Computed values

sodium orthostannate (010) (space group P-1), O-terminated, with O and 2 Na beneath by r²SCAN → offset of occupied surface levels above the VB edge 0.84 eV, isotropic surface stress f (tensile positive) -0.4 N/m
ordered AgGaTe1.5S0.5 (11-1) (space group C2), AgTe-terminated, with Ga beneath, from the bulk band edges by r2SCAN+rVV10 → E_vac − E_CBM 4.4 eV
3C-silicon carbide (space group F-43m), B_Si–V_Si pair by r²SCAN (remark: B_Si–v_Si(+1) can rearrange into a lower defect; B_Si–v_Si(0) can rearrange into a lower defect; B_Si–v_Si can rearrange into a lower defect; at or just beyond a band edge in HSE06) → ε(+/0) − Ev -0.16 eV
CuGa2AsSe2 (space group I-4m2), self-trapped hole by r²SCAN (remark: no self-trapped carrier was found) → polaron stabilization energy 0.00 eV
CaCu2O4 (calcium copper oxide) (space group Pmna), (111)-oriented surface, O-terminated, with Cu beneath by r²SCAN → specific surface energy 0.9 J/m²
ordered Cd0.2Zn0.8Se (space group I-4m2), Li_Zn, site 4e at 0 0 0.39 by HSE06 → ε(0/-) − Ev 0.08 eV, Ec − ε(0/-) 2.03 eV
pre-perovskite PTO, Pb_i, in the growth that favours it most by r2SCAN with HSE06 band edges (remark: further charges may be stable) → formation energy (charge +2, Fermi level at VBM) -2.78 eV, formation energy (charge +1, Fermi level at VBM) -0.55 eV, formation energy (charge 0, Fermi level at VBM) 2.15 eV
Sr3(BO3)P (space group P63/mmc), O_P by HSE06 → ε(+/0) − Ev 1.72 eV, Ec − ε(+/0) 1.19 eV, ε(0/-) − Ev 2.49 eV, Ec − ε(0/-) 0.42 eV
SrZrF6 (space group Cmme), (110) surface, ending in F over F and F, from the bulk band edges by HSE06 → VBM depth below vacuum 10.5 eV
CaMg(AsO4)F (space group C2/c), interstitial H, in the growth that favours it most by r2SCAN with HSE06 band edges → defect formation energy at mid-gap 0.87 eV
TaSn2 intermetallic (space group Fddd), (010)-oriented surface, Sn-terminated, with Ta2Sn2 beneath by r²SCAN → isotropic surface stress f (tensile positive) 1.0 N/m
ordered Hf0.5Zr0.5O2 (space group Pc), Sr_Hf–Sr_Hf pair, an ordered alloy by HSE06 (remark: the host may rearrange around Sr_Hf–Sr_Hf(0)) → E_bind (positive = bound) for (Sr_Hf-Sr_Hf) (q = 0) formed from Sr_Hf (q = 0) + Sr_Hf (q = 0) 0.72 eV